Simulation summary

## NaCl-type BaTe, -1.5% uniaxial strain along [111]
GGA-PBEsol results
remark: without LO-TO splitting
highest zone-center phonon frequency: 97 cm⁻¹

## VWN<sub>2</sub>Se<sub>2</sub> [P4/mmm], -3% biaxial strain in the (001) plane
PBE+D3(BJ) results
remark: doubtful: the average over energy may be far from the value at the Fermi level itself, and can even change the other way
density of states within about 0.2 eV of the Fermi level: 0.652 states/eV per atom
spin polarisation near the Fermi level: 6.40 %